With LAK, we obtain for a neutral Al interstitial in MgCu2-type SrAl2 (Fd-3m) (24-atom cell, Al-rich) (remark: doubtful: it includes the strain energy of another functional's geometry) a formation energy of 1.8 eV.
Calculations on a neutral Cu-site vacancy in Li2CuS2 (Pmm2, no. 25) (30-atom cell, from the pure elements) with GGA-PBE yield a formation energy of 1.7 eV.
With GGA-PBEsol, we obtain for a substitutional Sb impurity at the Ir site in pyrite-type IrS2 (12.5% Sb) a density of states N(E) averaged over approximately EF ± 0.4 eV of 0.589 states/eV per atom.
With LDA, we obtain for a nanosheet of LiBiCl4 (C2/m, no. 12) (2 layers) a conduction band minimum below the vacuum level of 4.8 eV.
With r²SCAN, we obtain for LaSH (P4/nmm, no. 129) an E_form of -1.8 eV per atom.
Calculations on CoCuAl2 (P4/mmm, no. 123) with SevenNet-0 (machine-learned potential) yield a lowest ω_opt(Γ) (< 0 if imaginary) of 97.07 cm-1.
With Stillinger-Weber (force field), we obtain for Cd3SSeTe (Cm, no. 8) a bulk modulus B of 51 GPa.
With LDA, we obtain for a neutral La interstitial in NaLaNi4Si2 (P-6m2) (32-atom cell, from the pure elements) (remark: doubtful: it includes the strain energy of another functional's geometry) a formation energy of -2.1 eV.
Calculations on InN with HSEsol yield a calculated band gap of 0.7 eV. In experiments on it, the band gap is 0.7 eV (wurtzite, 298 K, approximate).
With PET-OMat-S (machine-learned potential), we obtain for half-Heusler TiCoSb (F-43m) an average volume per atom of 17 Å3/atom.
Calculations on a (010)-oriented surface of marcasite CrSb2 (3.4 Å film) with GGA-PBEsol (remark: not the ground state) yield a density of states N(E) averaged over approximately EF ± 0.2 eV of 0.849 states/eV per atom, a spin polarisation of the electronic states near the Fermi level of 16.04 % and a largest atomic spin magnetic moment of 3.778 Bohr magnetons.
Calculations on LiPd2Cu (Fm-3m) with GGA-PBE yield an E_form of -0.3 eV per atom.
Calculations on V4Co4Sn3Si (P-43m, no. 215) with PET-OMat-S (machine-learned potential) yield an alloy formation enthalpy from the F-43m parent compounds VCoSi and VCoSn of 28.66 meV per atom.
Calculations on a neutral O-site vacancy in Ba2PbTiO6 (Fm-3m, no. 225) (30-atom cell, from the pure elements) with SevenNet-l3i5 (machine-learned potential) yield a formation energy of 2.4 eV.
With SevenNet-l3i5 (machine-learned potential), we obtain for In3Ga3Te5Se (Pm, no. 6) a transverse acoustic velocity vT in polycrystalline form of 1.727 km s⁻¹ and a θD from elastic constants of 188.5 K.
Calculations on ZrSn2GeSi2N8 (Pm) with GGA-PBEsol yield an average distance from Sn to its 4 nearest neighbors of 2.027 Å and an average distance from Zr to its 4 nearest neighbors of 2.048 Å.
With HSE06@PBE, we obtain for a (001)-oriented surface of β-GaAlO3 (5.5 Å film) an E_vac − E_VBM of 8.3 eV.
With LDA, we obtain for a substitutional B impurity at the Si site (site 2 of 3) in GeSi5C5Sn (R3, no. 146) (1 in 10) a calculated largest gap near EF of 1.413 eV and a calculated ε(lowest unoccupied) − ε(highest occupied) of 0.000 eV.
Calculations on a (0001)-oriented surface of WRh3 (P6_3/mmc, no. 194) (10.8 Å film) with r²SCAN yield a density of states N(E) averaged over approximately EF ± 0.2 eV of 0.964 states/eV per atom.
Calculations on a neutral interstitial C atom in Ta2BP (R-3m, no. 166) (28-atom cell, from the pure elements) with AM05 (remark: doubtful: it includes the strain energy of another functional's geometry) yield a formation energy of 2.7 eV.
With WC, we obtain for a neutral Li vacancy in layered LiTiO2 (R-3m) (28-atom cell, from the pure elements) (remark: doubtful: it includes the strain energy of another functional's geometry) a formation energy of 1.8 eV.
Calculations on the (110) surface of ThSiO4 (I41/amd) (5.0 Å film) with HSE yield a calculated band gap of 5.3 eV.
With PET-MAD-S 1.6 (machine-learned potential), we obtain for InBiGaAlSb4 (I-4, no. 82) a highest Gamma-point phonon wavenumber of the calculated cell of 278.7 cm-1.
Calculations on Li4TaBiNb2O12 (R3, no. 146) with MACE-MPA-0 (machine-learned potential) yield a shear modulus (VRH average) of 63.06 GPa, a Young's modulus (Voigt–Reuss–Hill average) of 156.2 GPa, an elastic stiffness constant C11 of 178.6 GPa, an elastic stiffness constant C12 of 52.93 GPa, an elastic stiffness constant C13 of 58.58 GPa and an elastic stiffness constant C33 of 198.7 GPa.